IrSbS in Pmn2_1, (100) surface, d_slab = 3.8 Å by PET-OMAD-S (machine-learned potential) => surface energy per unit area 0.99 J m⁻²
γ-MoC in P-6m2, (11-20) surface, 8.8 Å film by PBE => work function 4.27 eV; vs lab value: MoC (phase not stated): work function 3.8 eV
W3TeS5 in Cm by LDA => me* 0.53 m0
ReSTe in F-43m, (001) surface, d_slab = 15.3 Å by r2SCAN (remark: doubtful: it includes the strain energy of another functional's geometry) => surface energy per unit area 0.59 J m⁻²
Janus PtSSe, iodine-for-sulfur substitution, 1 out of 9 by optB88-vdW => density of states N(E) averaged over approximately EF ± 0.4 eV 0.236 states/eV per atom
Si5C3Ge2 in C2 by PET-MAD-S 1.6 (machine-learned potential) => incompressibility 140 GPa
InAg2Sb in Pmm2 by LDA => density of states N(E) averaged over approximately EF ± 0.4 eV 0.360 states/eV per atom, frequency of the highest optical mode at Γ in the computed cell 141.4 cm-1
GeSi2N4 in Pm, aluminum-for-silicon substitution (site 1 of 4), 1 out of 8 by HSE06 (remark: doubtful) => net spin magnetic moment per cell 1 Bohr magnetons
W2Ti2C3Si in P-3m1, niobium-for-tungsten substitution (3-fold site), x_Nb = 25% by PBE => density of states N(E) averaged over approximately EF ± 0.4 eV 0.386 states/eV per atom
ordered LiCd0.5Zn0.5F3 in R3 by HSE06@PBE => calculated widest band gap in the vicinity of the Fermi level 6.283 eV, calculated highest occupied to lowest unoccupied eigenvalue gap 6.283 eV
1T-TiSe2 by PBE+D3(BJ) => lattice parameter a 3.482 Å, c lattice constant 5.862 Å; vs lab value: a = 3.541, c = 5.986 Å (CdI2 type)
MnTe2 in Pa-3, (001) surface, d_slab = 6.7 Å by PBE => work function 4.67 eV